First-principles data

monoclinic InBS₃ (space group #9)
functional: r2SCAN+rVV10
theoretical density: 3.80 g/cc
energy relative to competing phases: 84 meV per atom
E_coh per atom: 4.18 eV atom⁻¹